Calculated properties

## Mg₂Pt₅Ge (Cmmm)
r2SCAN results
shear modulus G: 78 GPa
Young's modulus E: 205 GPa

## Sr₄Ag₃Cd (Pmm2)
r2SCAN results
shear modulus G: 13 GPa
Young's modulus E: 34 GPa

## Hf4ZnN2 (Cmcm)
r²SCAN+rVV10 results
shear modulus G: 122 GPa
Young's modulus E: 303 GPa

## UPt₈ (I4/mmm)
r²SCAN+rVV10 results
shear modulus G: 54 GPa
Young's modulus E: 151 GPa

## BaZnGeSe4 (Ama2)
r²SCAN+rVV10 results
shear modulus G: 17 GPa
Young's modulus E: 44 GPa

## Gd₂FeNi (P6₃/mmc)
r2SCAN results
shear modulus G: 22 GPa
Young's modulus E: 57 GPa

## Lu₅Pd₂Bi (I4/mcm)
r2SCAN results
shear modulus G: 26 GPa
Young's modulus E: 71 GPa

## ScHfSn (P4/nmm)
r2SCAN results
shear modulus G: 39 GPa
Young's modulus E: 102 GPa

## Ta₂NiS₆ (C2/m)
r²SCAN+rVV10 results
shear modulus G: 27 GPa
Young's modulus E: 68 GPa

## Ba₅Nb₄O₁₅ (P3̄m1)
r²SCAN+rVV10 results
shear modulus G: 68 GPa
Young's modulus E: 173 GPa

## La₃YO₆ (R3̄)
r2SCAN results
shear modulus G: 46 GPa
Young's modulus E: 122 GPa

## CaMg2N2 (P-3m1)
r²SCAN+rVV10 results
shear modulus G: 84 GPa
Young's modulus E: 202 GPa

## Ca₄PtZn₃ (Pmm2)
r2SCAN results
shear modulus G: 19 GPa
Young's modulus E: 49 GPa

## Hf₄N (Pm3̄m)
r2SCAN results
shear modulus G: 86 GPa
Young's modulus E: 218 GPa

## CsK₂Au₃Sb₂ (R3̄m)
r²SCAN+rVV10 results
shear modulus G: 13 GPa
Young's modulus E: 32 GPa

## HgPb₃ (P4/mmm)
r2SCAN results
shear modulus G: 6 GPa
Young's modulus E: 18 GPa

## MgPt₃ (Pm3̄m)
r2SCAN results
shear modulus G: 86 GPa
Young's modulus E: 226 GPa

## diindium sulfide (R3̄m)
r²SCAN+rVV10 results
shear modulus G: 15 GPa
Young's modulus E: 40 GPa

## FeNb₄S₈ (P6₃/mmc)
r2SCAN results
shear modulus G: 58 GPa
Young's modulus E: 140 GPa

## Ru₆₃Ir (Fmm2)
r2SCAN results
shear modulus G: 210 GPa
Young's modulus E: 524 GPa

## LuZnGaO₄ (R3m)
r2SCAN results
shear modulus G: 66 GPa
Young's modulus E: 176 GPa

## β-iron sesquioxide
r2SCAN results
shear modulus G: 77 GPa
Young's modulus E: 204 GPa
measured: Fe2O3 (hematite, R-3c): shear modulus = 95.2 GPa (isotropic polycrystalline average), Young's modulus = 275 GPa

## Zn2Ti3O8 (P4332)
r2SCAN results
shear modulus G: 55 GPa
Young's modulus E: 147 GPa

## TlHf₅N₄ (R3̄m)
r2SCAN results
shear modulus G: 103 GPa
Young's modulus E: 264 GPa